DFT results

Formula; Symmetry; Case; Theory; Formation energy [eV/atom]
YMoBO6; P2_1, no. 4; -; r2SCAN; -2.78
Ba12Zn7N6; P-3, no. 147; ISPIN = 1; r2SCAN; -0.49
BaSrGa2Se5; P2_1/c, no. 14; -; r2SCAN; -1.49
FeRe2N3; P4/mmm; -; r2SCAN; -0.04
NaLiTe; P4/nmm, no. 129; -; r2SCAN; -1.18
TaVSbTe6; P-1, no. 2; -; r²SCAN+rVV10; -0.32
BaZnW2Te6; P-1; -; r2SCAN; -0.53
Ca4SiO2; I4/mmm, no. 139; -; r2SCAN; -2.04